| Formula | Symmetry | Case | Functional | V_PBEsol [Å3/atom] | Formation energy calculated with the PBEsol functional [eV/atom] | lab value |
|---|---|---|---|---|---|---|
| Cs2LiScBr6 | Fm-3m | compare: structure | PBEsol | 30.67 | -1.778 | - |
| rhombohedral KCN | R3m | compare: mixture | PBEsol | 18.89 | -0.184 | KCN (Fm-3m): formation enthalpy = -113 kJ/mol, or -0.39 eV/atom (298 K) |